Computed values

## Si2CN4 (Aea2, orthorhombic), +2.4% uniaxial strain parallel to [100]
PBEsol results
lowest optical phonon at the zone centre (negative if imaginary): 99.32 cm⁻¹

## niobium tungsten titanium carbide NbWTiC3 (P3m1, trigonal), lattice fixed to that of NbWSiC3
HSE06 results
lowest optical phonon at the zone centre (negative if imaginary): 66.23 cm⁻¹

## YZn3Ru2 intermetallic (Cmmm, orthorhombic), lattice fixed to that of YZn3Co2
HSE06 results
lowest optical phonon at the zone centre (negative if imaginary): 36.25 cm⁻¹

## TiPtAl intermetallic (P63/mmc, hexagonal), +2.4% uniaxial strain parallel to [11-20]
PET-MAD-S 1.6 (machine-learned potential) results
lowest optical phonon at the zone centre (negative if imaginary): 75.35 cm⁻¹

## InGa4P2As3 (R3m), at 4 GPa
PET-OMAD-S (machine-learned potential) results
lowest optical phonon at the zone centre (negative if imaginary): 35.73 cm⁻¹

## CaPd2Sn intermetallic (R-3m, rhombohedral)
PBEsol results
lowest optical phonon at the zone centre (negative if imaginary): 75.06 cm⁻¹

## 1T-NbTe2 (P-3m1, trigonal), +1.5% uniaxial strain parallel to [11-20]
HSE06+D3(BJ) results
lowest optical phonon at the zone centre (negative if imaginary): 122.2 cm⁻¹

## CaPtPb2O6 (Cmmm), +4.5% uniaxial strain along [100], other dimensions held
PBEsol results
lowest optical phonon at the zone centre (negative if imaginary): 33.00 cm⁻¹

## PtCd2 intermetallic (Fm-3m, cubic)
HSE06 results
lowest optical phonon at the zone centre (negative if imaginary): 119.4 cm⁻¹

## AlB3P2As2 (P3m1)
GFN1-xTB (tight binding) results
lowest optical phonon at the zone centre (negative if imaginary): -25.46 cm⁻¹

## MgZnSSe (P-4m2, tetragonal), +3% biaxial strain parallel to (001), zero out-of-plane strain
PBEsol results
lowest optical phonon at the zone centre (negative if imaginary): 56.35 cm⁻¹
mean electronic relative permittivity: 5.560
long-wavelength refractive index (mean over directions): 2.358
birefringence (extraordinary less ordinary index): -0.053

## MnAlSn intermetallic (Pnma, orthorhombic)
PET-OMat-S (machine-learned potential) results
lowest optical phonon at the zone centre (negative if imaginary): 85.75 cm⁻¹